First-principles data

[HSE] Eu2PBr(10-10) surface (space group R-3m, no. 166), film 4.9 angstroms in thickness (remark: doubtful: it includes the strain energy of another functional's geometry): specific surface energy = 0.65 J/m^2
[r²SCAN] Ga5CoSr (space group P4/mmm, no. 123): density of electronic states g(E) within roughly 0.4 eV on either side of the Fermi level = 0.396 states/eV per atom
[r²SCAN+rVV10] TiZr4HfN6 (space group P3m1, no. 156), O_N defect (site 1 of 6), 1 out of 18: substitutional energy = -1.56 eV
[GGA-PBEsol] InPd4Sb3 (space group Imm2), (010) surface, 5.6 Å film (remark: doubtful): density of electronic states g(E) within roughly 0.2 eV on either side of the Fermi level = 0.891 states/eV per atom
[r²SCAN] RhSbSe (space group P213), Sn substituting for Sb, 1 in 16 (remark: doubtful): substitutional energy = 0.78 eV
[LDA] ReCs3O4 (space group I-42m, no. 121), Ba_Cs defect (site 1 of 2), 1 out of 12 (remark: doubtful: it includes the strain energy of another functional's geometry): substitutional energy = -0.42 eV
[GGA-PBEsol] Al2CuAgTe4(100) surface (space group I-42m, no. 121), film 9.1 angstroms in thickness: specific surface energy = 0.81 J/m^2
[HISS] SnTaHfS6 (space group P3m1, no. 156), Se_S defect (site 3 of 6), 1 out of 24: density of electronic states g(E) within roughly 0.4 eV on either side of the Fermi level = 0.180 states/eV per atom
[r²SCAN] Al2Rh3Fe (space group P4/mmm, no. 123): magnetic moment = 0.73 Bohr magnetons per atom
[HSE] Ga3B5N4As4 (space group Cm, no. 8), Ga_As⁰ defect (site 4 of 4), 32 atoms per supercell, pure elements as reference (remark: doubtful: it includes the strain energy of another functional's geometry): formation energy = -0.35 eV
[MACE-MPA-0 (machine-learned potential)] AuRb4KO2Te (space group P4/mmm, no. 123): polycrystalline shear modulus in the Voigt-Reuss-Hill approximation = 10.76 GPa, Young's modulus (Voigt–Reuss–Hill average) = 27.84 GPa, C11 = 39.72 GPa, C12 = 8.94 GPa, C13 = 13.65 GPa, C33 = 54.46 GPa
[optB86b-vdW] Ga4AuAgPt2 (space group Pm, no. 6): density of electronic states g(E) within roughly 0.4 eV on either side of the Fermi level = 0.277 states/eV per atom